Simulation summary

the gas-phase reaction VCl4 + HF → VFCl3 + HCl; transition-state theory on r2SCAN-D4//PBE0-D3(BJ) (remark: not checked against measurements; the barrier from the reactants' complex may be much higher); log10 of the rate per molecule in s⁻¹ under 100 Pa of the co-reactant (200 °C) -0.2; log10 of the rate per molecule in s⁻¹ under 100 Pa of the co-reactant (300 °C) 0.4; log10 of the rate per molecule in s⁻¹ under 100 Pa of the co-reactant (400 °C) 0.8
clean (110) facet of Mo, Mo(CO)6 adsorbed on a full inhibitor layer of 1-octanethiol (bound by OctSH → C8H17S* + ½ H2; 5.9 per nm²), less one molecule per cell,, 1.54 nm² slab cell, gas phase at 10 Pa; transition-state theory on rev-vdW-DF2//r2SCAN+rVV10 (remark: not checked against measurements; the reference layer relaxed to a lower form; with estimated vibrations); log10 of the equilibrium fractional coverage by the intact molecule, ignoring reactions (250 °C) -11.0